According to PET-OMat-S (machine-learned potential), a (0 1 0) slab of FeNiB₂ in P2₁/m (4.5 Å slab) has an E_surf of 2.81 J/m^2.
According to r2SCAN meta-GGA, a (0 1 0) slab of YScIn₂N₄ in Cm (8.3 Å slab) (remark: doubtful: it includes the strain energy of another functional's geometry) has an E_surf of 2.22 J/m^2.